An F atom (in F2N; bonded to N; one of 2 alike) of reacted NF3 (split into F2N (on Ge) and F (on Si)) on dimerized (100) surface of Si<sub>0.5</sub>Ge<sub>0.5</sub> with (2×1) periodicity and one hydrogen atom adsorbed on each dimer atom (θ = 0.82 nm⁻²) was studied in r2SCAN+rVV10 (remark: one random arrangement of the alloy; other products may be lower), where its bonded F–N distance equals 1.43 Å and its height above the topmost non-hydrogen atom of the adsorbate-free surface equals 2.4 Å.
Within PBEsol at r2SCAN's lattice, Al on Ga's site next to interstitial F in wurtzite GaN (space group P63mc) (charge +1, Cs symmetry) is found to have a F–N bond length at the defect of 1.532 Å and an Al–F bond length at the defect of 1.825 Å.
An F atom (bonded to N) of gaseous nitrosyl fluoride (FNO) (single molecule in vacuum) was studied in r2SCAN+rVV10, where its bonded F–N distance equals 1.54 Å.